tetragonal zirconium orthosilicate (space group I4₁/amd, no. 141), lanthanum substituting for zirconium (La_Zr), net spin 1 μB at charge 0 and 0 μB at charge -1; DD-r2SCAN (remark: such values missed their lab check); relaxation energy (charge 0, from the geometry of charge -1) 0.89 eV; Huang Rhys factor (charge 0, from the geometry of charge -1) 21; effective phonon energy (charge 0, along the 0/-1 configuration coordinate) 33 meV; relaxation energy (charge -1, from the geometry of charge 0) 1.75 eV; Huang Rhys factor (charge -1, from the geometry of charge 0) 43; effective phonon energy (charge -1, along the 0/-1 configuration coordinate) 37 meV
the reaction Co(iPr-dad)2* → Co(iPr-dad)* + iPr-dad* on Si-terminated CoSi2(111) precovered with 5.4 Cl per nm², 1.49 nm² cell, iPr-dad: 1,4-diisopropyl-1,4-diazabutadiene; harmonic transition-state theory on rev-vdW-DF2 (remark: this method missed its lab check on clean surfaces' barriers; DFT didn't follow the whole path; may be too fast, as any rise to the separated fragments isn't counted); log10 of the forward rate constant in s⁻¹ (200 °C) -6.9; log10 of the forward rate constant in s⁻¹ (300 °C) -3.3; log10 of the forward rate constant in s⁻¹ (400 °C) -0.8; log10 of the reaction probability per collision from the gas (300 °C, if the layer doesn't block it) -7.7